Calculated properties

r²SCAN ΔSCF on r²SCAN+rVV10 geometries gives an F atom (bonded to B; accepting an H bond from O; one of 2 alike) of intact adsorbed BF3 on OH-terminated m-HfO2(001) (7.6 bridging OH nm⁻²) (at a coverage of 0.95/nm²) (remark: its lab check passed, but had no case like this) a F 1s core ionization energy (relative to the vacuum level of the surface with no adsorbate, calibrated using one experimental peak) of 691.22 eV. PBEsol ΔSCF on r²SCAN+rVV10 geometries gives a surface F atom (bonded to Al; 0.1 Å below the adsorbate-free surface's top heavy atom; F-Al 1.68 Å) beside intact adsorbed SiH4 on (0001)-oriented AlN with three-quarters of a monolayer of fluorine atoms, referenced to the topmost aluminum layer (at a coverage of 1.00/nm²) (remark: its lab check passed, but had no case like this; the slab has an unscreened polarization field; the slab's own field lowers the top's lines by roughly 0.55 eV against the substrate's; a bond of the surface opens) a F 1s core ionization energy (relative to the vacuum level of the surface with no adsorbate, calibrated using one experimental peak) of 690.69 eV.